| crystal | space group | system | theory | remark | surface formation energy [J/m²] |
|---|---|---|---|---|---|
| orthorhombic Ti4AlC2 (011) surface | Cmcm, No. 63 | - | r²SCAN | - | 2.28 |
| orthorhombic Sc3PbS (131) surface | Cmcm, No. 63 | - | r²SCAN | - | 1.03 |
| tetragonal LaInO (001) surface | P4/nmm, No. 129 | - | r²SCAN | - | 0.91 |
| orthorhombic Hf2NbAl (041) surface | Cmcm, No. 63 | - | r²SCAN | - | 2.13 |
| RhCd2Pb | Fm-3m | (100) surface | r²SCAN | perhaps lowered by a distortion | 0.17 |
| β-MoB2 | R-3m | (10-14) surface | r2SCAN+rVV10 | - | 2.73 |
| trigonal Nd2O3 (neodymium oxide) | P-3m1, No. 164 | (01-11) surface plane | r2SCAN+rVV10 | - | 1.10 |
| monoclinic Ta2O5 (tantalum pentoxide) | C2, No. 5 | (100) surface plane | r²SCAN | perhaps lowered by a distortion | 0.25 |
| hexagonal ThAl3 (30-31) surface | P63/mmc, No. 194 | - | r²SCAN | - | 1.30 |
| hexagonal YRu3B2 (30-31) surface | P6/mmm, No. 191 | - | r²SCAN | - | 2.40 |
| MnFe8 | R-3 | (2-1-13) surface | r²SCAN | - | 2.33 |
| chalcopyrite AgGaS2 | I-42d | (211) surface | r²SCAN | - | 0.56 |
| triclinic Cu5Au4Al (10-2) surface | P-1, No. 2 | - | r²SCAN | - | 1.15 |
| cubic MgCr2Te4 (111) surface | Fd-3m, No. 227 | - | r²SCAN | - | 0.60 |
| orthorhombic Cs2HfTe3 (110) surface | Cmcm, No. 63 | - | r²SCAN | perhaps lowered by a distortion | 0.19 |
| cubic NaSrZrSbO6 (110) surface | F-43m, No. 216 | - | r²SCAN | - | 1.44 |